We ran DFT-PBEsol on the rutile VO2 (1 0 0) surface (4.5 Å thin film) and found that its work function Φ is 5.5 eV. Measurements on VO2 (P21/c) find a work function of 4.81 eV. When the monoclinic Bi1 In2 Sb1 (0 1 0) surface (P2_1/m) (9.7 Å thin film) is calculated with SCAN, the work function Φ is 4.2 eV. We ran DFT-PBEsol on a thin film exposing the (11-20) face of Au1 Pd1 (thickness ≈ 7 Å, indexed as {110} in the underlying cubic cell, Pt substituted for the outermost Pd) and found that its work function Φ is 5.2 eV. When the monoclinic ordered Sb2Se0.5Te2.5 (0 1 0) surface (C2/m) (6.3 Å thin film) is calculated with DFT-r2SCAN, the work function Φ is 5.0 eV. We ran DFT (LDA) on a two-dimensional crystal of Mo1 S4 V1 and found that its work function Φ is 6.2 eV. When the orthorhombic Al1 Co2 Cu2 (1 1 0) surface (Imm2) (4.1 Å thin film) is calculated with DFT-PBEsol, the work function Φ is 4.8 eV. When the (100) surface of Na2LiTe3 (Cmcm) (7.0 Å film) is calculated with DFT-PBE, the work function Φ is 3.5 eV. We ran optB88-vdW on a two-dimensional crystal of orthorhombic Nb4 Si1 Te4 (Pbam) (2 layers thick) and found that its work function Φ is 5.0 eV. We ran DFT-PBE on the orthorhombic Ir1 Ni1 Si2 (1 0 0) surface (Pmn2_1) (3.5 Å thin film) and found that its work function Φ is 4.6 eV. We ran DFT (LDA) on a thin film exposing the (11-20) face of Ag1 Co1 (thickness ≈ 8 Å, indexed as {110} in the underlying cubic cell, Pd substituted for the outermost Ag) and found that its work function Φ is 4.8 eV. When a thin film exposing the (001) face of In2 Sn1 (~7 Å thick ({110} of the parent tetragonal lattice), outermost In replaced by Cd) is calculated with RPBE, the work function Φ is 3.9 eV. When the monoclinic Ag1 Au3 Pd2 (1 0 0) surface (C2/m) (4.6 Å thin film) is calculated with DFT-PBEsol (remark: doubtful), the work function Φ is 5.4 eV.